DFT results

We ran DFT (r2SCAN) on tetra-auricupride (CuAu) and found that its real relative permittivity (n² − k²) at 633 nm is -9.8 and its imaginary part of the dielectric constant at a wavelength of 633 nm is 7.6.
When La5NiPb3 (P63/mcm, #193) is calculated with DFT (r2SCAN), the ħω_p is 1.59 eV, the square root of the mean-square Fermi velocity is 1.99 ×10⁵ m/s, the bulk resistivity × electron mean free path is 44.3 ×10⁻¹⁶ Ω m², the minimum plasma frequency is 1.24 eV, the highest plasma frequency ωp in any direction is 2.12 eV and the figure of merit ρλ along the optimal transport axis is 27.0 ×10⁻¹⁶ Ω m².